Simulation summary

r2SCAN meta-GGA run on wolframite-type GaTaO4, (010) plane strained biaxially by +2%, remaining dimensions unchanged finished: electron effective mass = 0.93 mₑ
r2SCAN meta-GGA run on RaPbCl6 in R-3 (remark: doubtful) finished: electron effective mass = 1.19 mₑ